First-principles data

| Crystal | Symmetry | Functional | Result |
|---|---|---|---|
| CaAgScF6 | P42nm | r²SCAN | electron Frohlich coupling 4.25; electron polaron binding 218 meV; electron polaron mass 1.9 m_e; hole Frohlich coupling 17.2; mean longitudinal polar phonon 48 meV |
| KYS2 | R-3m, #166 | r2SCAN+rVV10 and r2SCAN | electron Frohlich coupling 1.91; electron polaron binding 75 meV; electron polaron mass 0.85 m_e; hole Frohlich coupling 2.22; hole polaron binding 88 meV; hole polaron mass 1.4 m_e |
| KBaAsO4 | Pnma, #62 | r²SCAN | electron Frohlich coupling 3.47; electron polaron binding 137 meV; electron polaron mass 0.97 m_e; mean longitudinal polar phonon 38 meV |
| Y3CuGeS7 | P63 | r²SCAN | electron Frohlich coupling 1.32; electron polaron binding 46 meV; electron polaron mass 0.92 m_e; hole Frohlich coupling 1.66; hole polaron binding 57 meV; hole polaron mass 1.5 m_e |
| CaAg2S2 | P-3m1 | r²SCAN | electron Frohlich coupling 0.817; electron polaron binding 27 meV; electron polaron mass 0.24 m_e; mean longitudinal polar phonon 32 meV |
| MgSb | Pbca | r2SCAN+rVV10 and r2SCAN | electron Frohlich coupling 0.404; electron polaron binding 9.0 meV; electron polaron mass 0.35 m_e; hole Frohlich coupling 0.578; hole polaron binding 13 meV; hole polaron mass 0.69 m_e |
| Sc2WO6 | P42/mnm, #136 | r²SCAN | electron Frohlich coupling 3.32; electron polaron binding 299 meV; electron polaron mass 5.0 m_e; hole Frohlich coupling 3.12; hole polaron binding 281 meV; hole polaron mass 4.1 m_e |
| K4BeP2 | R-3m, #166 | r2SCAN+rVV10 and r2SCAN | electron Frohlich coupling 1.60; electron polaron binding 41 meV; electron polaron mass 0.44 m_e; hole Frohlich coupling 6.47; mean longitudinal polar phonon 25 meV |